First-principles data

Within r2SCAN+rVV10, Cd$_{2}$PCl$_{2}$ in P2$_{1}$/c is found to have a ρ$_{calc}$ of 4.56 g/cm3, a signed distance to the hull of all other phases (positive above) of 5 meV/atom and an E$_{coh}$ per atom of 2.70 eV/atom.